Computed values

r²SCAN gives Hf₂Nb₃Ge₄ (Pnma, No. 62) a total magnetic moment per atom of 0.00 Bohr magnetons per atom. r2SCAN+rVV10 gives La4Bi (I4/m) a ΔE_f of -0.43 eV atom⁻¹.